First-principles data

According to WC, neutral antisite aluminum on the nickel sublattice (AlNi) (site 1 of 2) in Ni2AgCuAl6 (space group #156) (40-atom simulation cell, with respect to the elemental phases) (remark: doubtful: it includes the strain energy of another functional's geometry) has a formation energy E_f of 2.60 eV.